Compound  Case  Method  Remark  +2/+1 trap level above the valence band edge of 4H-SiC [eV]  Depth of the +2/+1 charge transition level below the conduction band edge of 4H-SiC [eV]  Thermodynamic transition level ε(+2/+1) relative to the valence band maximum of amorphous SiO₂ [eV]  Ec − E(+2/+1), amorphous SiO₂ [eV]  +1/0 trap level above the valence band edge of 4H-SiC [eV]  Depth of the +1/0 charge transition level below the conduction band edge of 4H-SiC [eV]
missing C atom near the SiO₂/4H-SiC(112̄0) interface  in 4H-SiC, 6.9 Å from interface 1, site coordinated by 4 Si  HSE06  one site in one model; this method missed its lab check  1.56  1.57  3.94  3.53  1.62  1.51